DFT results

Task: estimate the r2SCAN meta-GGA result for a neutral indium monovacancy ($\mathrm{V_{In}}$) (site 2 of 2) in orthorhombic AgCuIn$_4$ in Cccm (periodic cell with 36 atoms).
Answer: average outward relaxation of the first-neighbor shell around the defect -0.057 Å and maximum host-atom displacement 0.488 Å

Task: estimate the r2SCAN meta-GGA result for a neutral Sr-on-Ta antisite in Ba3SrTa2O9 in P63/m (30-atom cell).
Answer: average outward relaxation of the first-neighbor shell around the defect 0.379 Å and maximum host-atom displacement 0.722 Å

Q: What does HSE06 hybrid DFT give for a neutral Se vacancy in BaAl2S2Se2 in Cccm (42-atom cell)?
A: The average outward relaxation of the first-neighbor shell around the defect is -0.200 Å and the maximum host-atom displacement is 0.250 Å.

Task: estimate the r2SCAN meta-GGA result for a neutral silver-on-manganese antisite ($\mathrm{Ag_{Mn}}$) in monoclinic MgAg$_2$MnO$_4$ in P2/m (periodic cell with 32 atoms).
Answer: average outward relaxation of the first-neighbor shell around the defect 0.172 Å and maximum host-atom displacement 0.207 Å

Q: What does r2SCAN meta-GGA give for a neutral molybdenum-on-scandium antisite ($\mathrm{Mo_{Sc}}$) in rhombohedral Sc$_2$MoAl$_3$ in R-3m (periodic cell with 24 atoms)?
A: The average outward relaxation of the first-neighbor shell around the defect is -0.045 Å and the maximum host-atom displacement is 0.128 Å.

Q: What does r2SCAN meta-GGA give for a neutral tantalum-on-zirconium antisite ($\mathrm{Ta_{Zr}}$) (site 3 of 3) in monoclinic Zr$_3$TaWC$_5$ in Cm (periodic cell with 30 atoms)?
A: The average outward relaxation of the first-neighbor shell around the defect is -0.061 Å and the maximum host-atom displacement is 0.069 Å.

Task: estimate the r²SCAN+D3(BJ) result for a neutral iridium monovacancy ($\mathrm{V_{Ir}}$) in monoclinic IrNiSe$_4$ in C2/m (periodic cell with 36 atoms) (remark: doubtful: the cell, or its vacuum, may be too small for this result).
Answer: average outward relaxation of the first-neighbor shell around the defect 0.121 Å and maximum host-atom displacement 0.269 Å

Task: estimate the r2SCAN meta-GGA result for a neutral lead-on-selenium antisite ($\mathrm{Pb_{Se}}$) (site 1 of 7) in monoclinic Pb$_5$Sn$_3$SSe$_7$ in Pm (periodic cell with 32 atoms).
Answer: average outward relaxation of the first-neighbor shell around the defect 0.032 Å and maximum host-atom displacement 0.182 Å

Q: What does r2SCAN meta-GGA give for a neutral Co vacancy in CrCo4 in C2/m (30-atom cell) (remark: doubtful: the cells may be in different spin or electronic states, so their differences needn't come from the stated change)?
A: The average outward relaxation of the first-neighbor shell around the defect is -0.017 Å and the maximum host-atom displacement is 0.143 Å.

Q: What does r2SCAN meta-GGA give for a neutral antimony monovacancy ($\mathrm{V_{Sb}}$) in cubic Zr$_6$BiSb in Pm-3 (periodic cell with 32 atoms)?
A: The average outward relaxation of the first-neighbor shell around the defect is 0.057 Å and the maximum host-atom displacement is 0.076 Å.

Q: What does r2SCAN meta-GGA give for a neutral copper monovacancy ($\mathrm{V_{Cu}}$) in trigonal Ba$_3$RuCu$_2$O$_9$ in P-3m1 (periodic cell with 30 atoms) (remark: doubtful)?
A: The average outward relaxation of the first-neighbor shell around the defect is 0.172 Å and the maximum host-atom displacement is 0.218 Å.

Q: What does r2SCAN meta-GGA give for a neutral titanium monovacancy ($\mathrm{V_{Ti}}$) in tetragonal TiRhCu in I4mm (periodic cell with 27 atoms)?
A: The average outward relaxation of the first-neighbor shell around the defect is -0.030 Å and the maximum host-atom displacement is 0.073 Å.

Task: estimate the r2SCAN meta-GGA result for a neutral aluminum-on-nickel antisite ($\mathrm{Al_{Ni}}$) in inverse spinel nickel(II) aluminate in Imma (periodic cell with 28 atoms).
Answer: average outward relaxation of the first-neighbor shell around the defect -0.128 Å and maximum host-atom displacement 0.171 Å

Q: What does r2SCAN meta-GGA give for a neutral V vacancy (site 2 of 2) in V2WTa2C5 in R3m (40-atom cell)?
A: The average outward relaxation of the first-neighbor shell around the defect is 0.050 Å and the maximum host-atom displacement is 0.120 Å.

Task: estimate the r2SCAN meta-GGA result for a neutral molybdenum monovacancy ($\mathrm{V_{Mo}}$) in hexagonal Ta$_2$W$_2$MoN$_5$ in P-6m2 (periodic cell with 40 atoms).
Answer: average outward relaxation of the first-neighbor shell around the defect 0.003 Å and maximum host-atom displacement 0.128 Å

Q: What does r2SCAN meta-GGA give for a neutral cadmium monovacancy ($\mathrm{V_{Cd}}$) (site 2 of 6) in monoclinic ordered Cd$_{0.75}$Zn$_{0.25}$S in Pm (periodic cell with 32 atoms)?
A: The average outward relaxation of the first-neighbor shell around the defect is -0.058 Å and the maximum host-atom displacement is 0.113 Å.

Q: What does r2SCAN meta-GGA give for a neutral iridium monovacancy ($\mathrm{V_{Ir}}$) in orthorhombic IrCuIn$_4$ in Fmmm (periodic cell with 24 atoms)?
A: The average outward relaxation of the first-neighbor shell around the defect is -0.039 Å and the maximum host-atom displacement is 0.049 Å.

Task: estimate the DFT (PBEsol) result for a neutral gallium-on-arsenic antisite ($\mathrm{Ga_{As}}$) in monoclinic InGa$_4$As$_2$Sb$_3$ in Cm (periodic cell with 30 atoms).
Answer: average outward relaxation of the first-neighbor shell around the defect -0.041 Å and maximum host-atom displacement 0.153 Å

Task: estimate the r2SCAN meta-GGA result for a neutral scandium-on-palladium antisite ($\mathrm{Sc_{Pd}}$) in rhombohedral Sc$_4$PdNi$_2$Ag in R-3m (periodic cell with 32 atoms).
Answer: average outward relaxation of the first-neighbor shell around the defect 0.103 Å and maximum host-atom displacement 0.169 Å

Task: estimate the r2SCAN meta-GGA result for a neutral nickel-on-niobium antisite ($\mathrm{Ni_{Nb}}$) in hexagonal NbNi$_2$Al in P6$_3$/mmc (periodic cell with 32 atoms).
Answer: average outward relaxation of the first-neighbor shell around the defect 0.032 Å and maximum host-atom displacement 0.140 Å

Task: estimate the r2SCAN meta-GGA result for a neutral gallium-on-zinc antisite ($\mathrm{Ga_{Zn}}$) (site 3 of 4) in triclinic Zn$_7$Ga$_3$ in P-1 (periodic cell with 30 atoms).
Answer: average outward relaxation of the first-neighbor shell around the defect 0.057 Å and maximum host-atom displacement 0.167 Å

Q: What does r2SCAN meta-GGA give for a neutral rhodium-on-iron antisite ($\mathrm{Rh_{Fe}}$) in tetragonal SrFeRhAs$_2$ in I-4m2 (periodic cell with 25 atoms)?
A: The average outward relaxation of the first-neighbor shell around the defect is 0.118 Å and the maximum host-atom displacement is 0.129 Å.

Task: estimate the r2SCAN meta-GGA result for a neutral platinum monovacancy ($\mathrm{V_{Pt}}$) in trigonal PtCu$_2$Al$_2$ in P3m1 (periodic cell with 30 atoms).
Answer: average outward relaxation of the first-neighbor shell around the defect -0.018 Å and maximum host-atom displacement 0.154 Å

Task: estimate the r2SCAN meta-GGA result for a neutral magnesium-on-calcium antisite ($\mathrm{Mg_{Ca}}$) in tetragonal Ca$_4$MgAg$_3$ in P4/mmm (periodic cell with 32 atoms).
Answer: average outward relaxation of the first-neighbor shell around the defect -0.116 Å and maximum host-atom displacement 0.453 Å